Task: estimate the PBE0-D3(BJ)/SMD//B3LYP-D4 result for the reaction of H3PO4 with GeCl(OH)2–OGeH3 (model compound for GeO2) that cleaves the Ge–O linkage in aqueous solution (3 further explicit waters, etchant at 1 mol/L, associative path) (remark: this method missed its lab check; the change with temperature is unreliable; rough, as its top isn't a saddle).
Answer: decadic logarithm of the Eyring–Polanyi rate per bond in s⁻¹ at 80 °C with etchant at 1 mol dm⁻³ 6.5 and decadic logarithm of the Eyring–Polanyi rate per bond in s⁻¹ at 160 °C with etchant at 1 mol dm⁻³ 5.5

Task: estimate the r2SCAN-D4/SMD//B3LYP-D4 result for the aqueous cleavage of the Si-N bond of Si(NHSiH3)3-NH2 (a cluster model of silicon nitride) by OH⁻ (3 further explicit waters, etchant at 1 mol/L, associative path) (remark: this method missed its lab check; the change with temperature is unreliable; ωB97M-V's Si-N barriers are far below those from measured etch rates).
Answer: decadic logarithm of the Eyring–Polanyi rate per bond in s⁻¹ at 80 °C with etchant at 1 mol dm⁻³ 3.7

Task: estimate the LC-ωPBE-D3(BJ)/SMD//B3LYP-D4 result for the aqueous cleavage of the Sn-O bond of Sn(CH3)(OH)2-OSn(OH)2CH3 (a cluster model of a tin-oxo resist) by oxalic acid (3 further explicit waters, etchant at 1 mol/L, a path on which the metal first binds the new group) (remark: this method missed its lab check; the change with temperature is unreliable; the metal has fewer neighbors than in many solids, so may react far more easily than its film; the metal may hold too few waters; ωB97M-V's barriers on metals are below measured ones; forms with a further bridge, which can be much lower, were left out).
Answer: decadic logarithm of the Eyring–Polanyi rate per bond in s⁻¹ at 80 °C with etchant at 1 mol dm⁻³ 7.2

Q: What does ωB97M-V/C-PCM//B3LYP-D4 give for Si(OH)F2-H oxidation at the Si-H bond (oxidant: H2O2, solvent: water) (3 further explicit waters, etchant at 1 mol/L, multistep oxidation) (remark: this method missed its lab check; the change with temperature is unreliable)?
A: The decadic logarithm of the Eyring–Polanyi rate per bond in s⁻¹ at 80 °C with etchant at 1 mol dm⁻³ is -3.2.